Calculated properties

| Formula | Case | Functional | Remark | Minimum bond distance r_min(Ru–Ru) [Å] | Longest Ru–Ru bond length [Å] | Minimum substrate–adsorbate bond length d(Ru–C) [Å] | Ru-C bond length to adsorbate (max) [Å] |
|---|---|---|---|---|---|---|---|
| O-precovered Ru(0001) (0.25 ML, hcp sites, 2×2) | surface Ru atom (bonded to 9 Ru, and to 2 C of the adsorbate; 1.1 Å below the adsorbate-free surface's top heavy atom; one of 2 alike) beside the adsorbed product of the step RuCp2 → Ru(C5H5)* + C5H5*, adsorbed at an areal density of 0.99/nm² | r²SCAN+rVV10 | the product may have lower forms | 2.60 | 2.77 | 2.26 | 2.40 |